Compound  Space group  Case  experiment  Method  Remark  Specific surface energy [J/m2]
Cu  Fm-3m  (110) surface, 3.8 Å film  Cu (Fm-3m): mean surface energy = 1.7 J/m² (approximate, solid-vapour)  MACE-MPA-0 (machine-learned potential)  -  1.53
MgZnO2  R3m  (11-20) surface, 8.1 Å film  -  SevenNet-l3i5 (machine-learned potential)  -  1.09
RuNiSi4  P4/mmm  (101) surface, 6.4 Å film  -  PW91  doubtful: it includes the strain energy of another functional's geometry  1.14
TiSiO4  Cmmm  (010) surface, 15.7 Å film  -  r²SCAN  -  1.29
rutile-type silica  -  (1 0 0)-oriented surface, film thickness 6.3 Å  SiO2 (phase not stated): mean surface energy = 0.3 J/m²  PBE  doubtful: it includes the strain energy of another functional's geometry  0.97
LiLaSb2  P4/nmm  (100) surface, 4.3 Å film  -  vdW-DF-cx  doubtful: it includes the strain energy of another functional's geometry  1.02
orthorhombic ordered NiGe0.5Si0.5  Pmn2_1, no. 31  (1 0 0)-oriented surface, film thickness 6.7 Å  -  PBEsol  -  1.90
rhombohedral ordered Ge0.5Sn0.5C  R3m, no. 160  (11-20)-oriented surface, film thickness 6.8 Å  -  PBE  -  0.56
monoclinic In3PAsSb  Cm, no. 8  (0 1 0)-oriented surface, film thickness 8.7 Å  -  PET-MAD-S 1.6 (machine-learned potential)  -  0.54
orthorhombic ordered In0.5Ga0.5P  Pmn2_1, no. 31  (1 0 0)-oriented surface, film thickness 8.0 Å  -  MACE-MPA-0 (machine-learned potential)  -  0.60
trigonal CuZnS2  P3m1, no. 156  (11-20)-oriented surface, film thickness 7.3 Å  -  PET-OMat-S (machine-learned potential)  -  0.41
chalcopyrite magnesium silicon arsenide  -  (1 1 0)-oriented surface, film thickness 4.2 Å  -  r²SCAN  -  0.64
monoclinic Ru2Rh  C2/c, no. 15  (0 0 1)-oriented surface, film thickness 4.2 Å  -  PET-MAD-S 1.6 (machine-learned potential)  -  2.58
monoclinic LiNbO3 (lithium niobate)  C2/c, no. 15  (0 0 1)-oriented surface, film thickness 19.6 Å  -  WC  doubtful: it includes the strain energy of another functional's geometry  2.48
hexagonal ordered Hf0.5Zr0.5  P-6m2, no. 187  (11-20)-oriented surface, film thickness 9.6 Å  -  PBEsol  doubtful: it includes the strain energy of another functional's geometry  1.92
trigonal ordered W0.5Mo0.5N  P3m1, no. 156  (11-20)-oriented surface, film thickness 8.8 Å  -  SevenNet-l3i5 (machine-learned potential)  -  1.22
Hg4ZnTe5  Imm2  (100) surface, 9.0 Å film  -  PBE  doubtful: it includes the strain energy of another functional's geometry  0.09
rhombohedral AuCrO2  R-3m, no. 166  (11-20)-oriented surface, film thickness 4.6 Å  -  PET-OMat-S (machine-learned potential)  -  1.32
half-Heusler YNiBi  F-43m, no. 216  (1 1 0)-oriented surface, film thickness 9.0 Å  -  r²SCAN  -  1.21
rock-salt PbSe  Fm-3m  (110) surface, 17.4 Å film  -  PET-OMAD-S (machine-learned potential)  -  0.39
rhombohedral Ga2NAs  R3m, no. 160  (11-20)-oriented surface, film thickness 7.1 Å  -  PBE+D3  doubtful: it includes the strain energy of another functional's geometry  0.36
anatase TiO2  I41/amd  (100) surface, 7.5 Å film  TiO2 (anatase, I41/amd): mean surface energy = 0.74 J/m² (anhydrous surface)  PBEsol  -  0.64
CuRu3  Pm-3m  (111) surface, 8.6 Å film  -  PBE  doubtful: it includes the strain energy of another functional's geometry  1.75
tetragonal ordered Ge0.5Si0.5O2  I4_1md, no. 109  (1 1 0)-oriented surface, film thickness 8.7 Å  -  rigid-ion Morse (force field)  -  1.87